Simulation summary

When the reaction GeH2(g) + Cl* → GeH2Cl* (insertion in a surface bond) at a surface Si atom on chlorine-passivated silicon (001) surface with 2×1 periodicity (lateral cell area of 2.36 nm²) is calculated with rev-vdW-DF2//r2SCAN+rVV10 (remark: not checked against measurements), the activation barrier (from the adsorbed state) is 0.05 eV, the transition-state energy (relative to the separated reactants) is -0.36 eV, the reverse barrier is 1.23 eV and the overall barrier (largest rise from any state to a later one) is 0.05 eV.
We ran HSE06-D3(BJ)//r2SCAN+rVV10 on the reaction SnH4(g) → SnH3* + H* (dissociative adsorption; SnH3 goes to the Ge atom and H to the Si atom) at the two atoms of one dimer (bare Si and bare Ge) on hydrogen-passivated (2×1) reconstruction of the silicon (001) surface, outside the reaction site (lateral cell area of 2.36 nm²) (remark: r2SCAN+rVV10 missed its lab check on barriers) and found that its activation barrier (from the adsorbed state) is 0.11 eV, its transition-state energy (relative to the separated reactants) is -0.70 eV, its reverse barrier is 1.92 eV and its overall barrier (largest rise from any state to a later one) is 0.11 eV.
When the reaction RuCp2 → C10H9Ru* + H* (by C-H scission, on the surface's metal atoms; RuCp2 = bis(cyclopentadienyl)ruthenium) on Ru(0001) with O adatoms occupying 25% of the hcp hollow sites in a (2×2) array (slab cell with a surface area of 1.01 nm²) is calculated with optB88-vdW//r2SCAN+rVV10 (remark: r2SCAN+rVV10 missed its lab check on barriers), the activation barrier (from the adsorbed state) is 0.42 eV and the transition-state energy (relative to the separated reactants) is -0.54 eV.
We ran HSE06-D3(BJ)//r2SCAN+rVV10 on the reaction HfCl4 → HfCl3* + Cl* (with one of the surface's OH pulled off it and onto the Hf) on Cu native-oxide surrogate, Cu2O(100) with 5.6 bridging OH per square nanometer (slab cell with a surface area of 1.43 nm²) (remark: r2SCAN+rVV10 missed its lab check on barriers; a lower path may exist) and found that its activation barrier (from the adsorbed state) is 0.64 eV and its transition-state energy (relative to the separated reactants) is -1.28 eV.
When the etch step (*N)HfF3 + H2O(g) → *NH + HfF3(OH)(g) (H2O breaking the last Hf-N back bond; once the site has reacted with 2 HF; Hf in place of the reacting Si atom; the site also has a dative bond to *NH2) on (0001) surface of β-Si3N4 terminated by NH2 (6.0 nm⁻²) and NH (6.0 nm⁻²) (1.50 nm² slab model) is calculated with r2SCAN+rVV10 (remark: this method missed its lab check on barriers), the activation barrier (from the adsorbed state) is 0.64 eV, the transition-state energy (relative to the separated reactants) is 0.06 eV, the reverse barrier (from the adsorbed products) is 1.01 eV and the overall barrier (largest rise from any state to a later one, desorption included) is 1.98 eV.
When the reaction CHO2* + H2 → HCOOH + H* at a full inhibitor layer of HCOOH (bound by HCOOH + OH* → CHO2* + H2O; 4.5 per nm²) on amorphous Al2O3 surface with an OH density of 7.2 nm⁻² (slab cell with a surface area of 1.11 nm²) is calculated with HSE06-D3(BJ)//r2SCAN+rVV10 (remark: r2SCAN+rVV10 missed its lab check on layers' densities and losses; one patch of a glass that a learned potential made; the slab has a lower form), the activation barrier (from the adsorbed state) is 1.49 eV, the transition-state energy (relative to the separated reactants) is 1.40 eV, the reaction energy (from the separated reactants to the adsorbed products) is 1.09 eV, the reaction energy (from the separated reactants to the separated products) is 2.05 eV and the desorption energy of the gaseous product is 0.97 eV.
We ran HSE06-D3(BJ)//r2SCAN+rVV10 with a CCSD(T) cluster correction on the etch step (*O)2SiF2 + HF(g) + HF(g) → (*O)SiF3 + *OH + HF(g) (HF breaking the Si-O back bond, with a second HF as the proton's relay; once the site has reacted with 1 HF) on a-SiO2 slab carrying 1.4 free OH per nm² of surface (Si center, neighbors before reaction F (1.58 Å), F (1.58 Å), O (1.59 Å) and O (1.60 Å), scission of the 1.60 Å bond, 1.45 nm² cell) (remark: r2SCAN+rVV10 missed its lab check on barriers; a lower adsorbed state, with the proton already passed, may exist; one patch of a glass that a learned potential made; one site of one small amorphous model; the surface is metastable, as it has a lower form) and found that its activation barrier (from the adsorbed state) is 0.89 eV.
We ran r2SCAN+rVV10 on the reaction SiH3* + H* → SiH2* + H2(g) (elimination from an adsorbed fragment; the group's H leaves with the other site's H, and its Si atom bonds to that site) at two neighbouring top atoms (Si-SiH3 and Si-H) on otherwise hydrogen-covered (0001) face of 4H-SiC (lateral cell size 0.98 nm²) (remark: not checked against measurements) and found that its activation barrier is 3.08 eV and its reverse barrier (from the adsorbed products) is 1.58 eV.
We ran rev-vdW-DF2//r2SCAN+rVV10 on the etch step (*NH)2(*O)Si(OH) + HF(g) → (*NH)2SiF(OH) + *OH (HF breaking the Si-O back bond, with a neighbouring group of the surface as the proton's relay) on amorphous Si2N2O with 1.7 NH2, 3.4 OH and 3.4 NH per nm² (at the Si that starts bonded to O at 1.62, O at 1.66, N at 1.70 and N at 1.73 Å, whose 1.66 Å bond breaks, 1.18 nm² cell) (remark: r2SCAN+rVV10 missed its lab check on barriers; a higher saddle may lie on the way; its edge-sharing tetrahedra may be unusually reactive; one patch of a glass that a learned potential made; one site of one small amorphous model; the saddle covers only a later part of the step; the surface is metastable, as it has a lower form) and found that its activation barrier (from the adsorbed state) is 1.97 eV and its transition-state energy (relative to the separated reactants) is 1.49 eV.
We ran ωB97M-V//r2SCAN+rVV10 on the reaction SiHCl3(g) + H* → SiHCl2* + HCl(g) (exchange with a surface group; the two bonds swap partners) at a surface Ge atom on hydrogen-covered germanium (110) surface (lateral cell area of 1.36 nm²) (remark: not checked against measurements) and found that its activation barrier (from the adsorbed state) is 2.55 eV, its transition-state energy (relative to the separated reactants) is 2.23 eV, its reverse barrier (from the adsorbed products) is 1.84 eV and its overall barrier (largest rise from any state to a later one, desorption included) is 2.55 eV.
When the reaction RuCp2 → C10H9Ru* + H* (dissociative adsorption) on adsorbate-free Pt(111) (lateral cell area of 1.07 nm²) is calculated with RPBE//r2SCAN+rVV10 (remark: r2SCAN+rVV10 missed its lab check on barriers; a barrierless path may exist; a higher saddle may lie on the way; a lower path may exist; its electronic state is in doubt; the saddle covers only a later part of the step), the activation barrier (from the start of the path) is 0.74 eV, the transition-state energy (relative to the separated reactants) is 0.97 eV, the reverse barrier is 0.24 eV and the overall barrier (largest rise from any state to a later one) is 0.97 eV.
When the reaction aniline → NHPh* + H* (by N-H scission) on amorphous Ta2O5 with 4.7 OH per nm² (1.27 nm² cell) is calculated with HSE06-D3(BJ)//r2SCAN+rVV10 (remark: r2SCAN+rVV10 missed its lab check on barriers; one patch of a glass that a learned potential made; the slab has a lower form), the activation barrier (from the adsorbed state) is 1.47 eV and the transition-state energy (relative to the separated reactants) is -0.15 eV.